DFT results

PBE0@PBE predicts that an isolated sheet of lead(II) oxide (uniaxial strain of +2% parallel to the shortest primitive vector, no Poisson relaxation) has an IP of 6.14 eV.
DFT (LDA) gives an isolated sheet of zirconium molybdate (biaxial strain ε_∥ = +2%) an IP of 8.85 eV.
DFT (r2SCAN) gives an isolated sheet of Ge2PBr (biaxial strain ε_∥ = -1.2%) an IP of 5.67 eV.
hybrid DFT (HSE06) gives an isolated sheet of WMoS2Se2 (+1.6% uniaxial strain along the shortest lattice vector) an IP of 5.92 eV.
HSE06@PBE predicts that an isolated sheet of AlNbAs2Br2 (remark: doubtful) has an IP of 5.52 eV.
DFT (PBEsol) predicts that an isolated sheet of gallium telluride (in-plane uniaxial ε = +1%, ⊥ shortest lattice translation) has an IP of 5.04 eV.
DFT (PBEsol) gives a sheet of InGaTe2 (remark: doubtful) an IP of 5.38 eV.
HSE06@PBE gives an isolated sheet of MoTe4Br (+2% in-plane uniaxial strain perpendicular to the shortest lattice vector, other dimensions fixed) an IP of 5.25 eV.
HSE06@PBE predicts that a sheet of SnBi2Te4 (on the lattice of GeBi2Te4) has an IP of 4.81 eV.
PBE+D3 gives an isolated sheet of Bi2STe2 (remark: doubtful) an IP of 6.15 eV.
DFT (PBE) predicts that a sheet of InS (on the lattice of InSe) has an IP of 6.13 eV.
PBE0@PBE predicts that an isolated sheet of Ge4Te3S has an IP of 4.85 eV.
WC gives an isolated sheet of BiSbSe3 (remark: doubtful) an IP of 5.73 eV.
PW91 gives an isolated sheet of zirconium nitride iodide an IP of 5.09 eV.
PBE0@PBE gives an isolated sheet of WMoTe4 (biaxial strain ε_∥ = -1%) an IP of 5.25 eV.
DFT (r2SCAN) predicts that a sheet of HfSeTe (+2% biaxial strain in its plane) (remark: doubtful) has an IP of 5.21 eV.
DFT (PBE) predicts that a sheet of MoSSe (+3.6% uniaxial strain along a shortest lattice vector, other dimensions held) (remark: doubtful) has an IP of 5.18 eV.
hybrid DFT (HSE06) predicts that a sheet of PtSe2 (+1.2% uniaxial strain in its plane, at right angles to a shortest lattice vector) has an IP of 6.16 eV.
DFT (PBEsol) predicts that an isolated sheet of thallium iodide (biaxial strain ε_∥ = +1%) has an IP of 5.24 eV.
DFT (PBE) gives an isolated sheet of WMoS4 (with the lattice vectors of WMoSe4) an IP of 5.57 eV.
DFT (PBE) predicts that a sheet of SnGeBi4Te8 (+2% uniaxial strain along a shortest lattice vector) has an IP of 4.15 eV.
DFT (r2SCAN) gives an isolated sheet of gallium selenide (biaxial strain ε_∥ = +4%) an IP of 5.91 eV.
DFT (PBEsol) gives an isolated sheet of Li3ScGa2S6 (with the lattice vectors of Li3AlGa2S6) an IP of 7.09 eV.
DFT (PBE) gives a sheet of PtSSe (+2% biaxial strain in its plane) an IP of 5.87 eV.
RPBE predicts that a sheet of W2MoS4Se2 (+2% biaxial strain in its plane) (remark: doubtful) has an IP of 5.71 eV.
PBEsol+D3(BJ)-ATM+SOC gives an isolated sheet of Ga2SeS (remark: doubtful) an IP of 6.01 eV.
PBEsol+D3(BJ) predicts that an isolated sheet of cadmium iodide has an IP of 6.16 eV.
DFT (r2SCAN) gives an isolated sheet of Hf4PtS8TeSe (biaxial strain ε_∥ = +2.25%) an IP of 5.57 eV.
DFT (r2SCAN) predicts that an isolated sheet of Bi2InSbTe6 (remark: doubtful) has an IP of 5.55 eV.
DFT (PBE) gives an isolated sheet of GeSnSe4 an IP of 5.81 eV.
DFT (PBEsol) predicts that an isolated sheet of Sn3GeSSe7 (remark: doubtful) has an IP of 5.90 eV.
LAK gives an isolated sheet of germanium selenide (in-plane uniaxial ε = +1.6%, ⊥ shortest lattice translation) (remark: doubtful) an IP of 6.26 eV.